HSE06 ΔSCF on r²SCAN geometries gives an Ag dopant on an Al site (Ag_Al) in α-aluminum oxide in R3̄c, No. 167 (charge -2, atom: Al with 6 O at 1.87 to 1.95 Å, 3.0 Å from the defect) (remark: such values missed their lab check, which had only other elements) an Al 2p core-level shift relative to the perfect crystal of -1.20 eV.
PBEsol ΔSCF on HSE06 geometries gives an Al atom (bonded to 1 F at 1.74 Å, 3 O at 1.76 to 2.09 Å and 1 Si at 2.40 Å; bonded to the added F; 2.2 Å into the amorphous Al2O3 from the interface) at an O vacancy with added F (charge -1; 1.1 Å into the amorphous Al2O3 from the interface) in a stack of a-Al₂O₃/a-SiO₂ stack (remark: atoms' shifts narrowly missed their lab check; one small model of the interface; atoms move off their sites; the frozen core made Al's shifts 12% off in test molecules) an aluminum 2p binding energy minus its average over the interior of the amorphous Al₂O₃ lacking the defect of -1.26 eV, an Al 2p initial-state shift with respect to the average binding energy in the interior of the amorphous Al₂O₃ without the defect of -1.03 eV and a core-hole relaxation contribution to the Al 2p chemical shift vs. the defect-free a-Al₂O₃ interior average of -0.23 eV.
r²SCAN ΔSCF predicts that a Sn dopant on an Al site (Sn_Al) in aluminum nitride (charge -1, atom: Al with 5 N at 1.95 to 2.04 Å, 4.7 Å from the defect) (remark: such values missed their lab check, which had only other elements) has an Al 2p core-level shift relative to the perfect crystal of -0.71 eV, an Al 2p initial-state CLS vs. defect-free bulk of -0.58 eV and a final-state relaxation contribution to the Al 2p BE shift from the perfect-lattice value of -0.13 eV.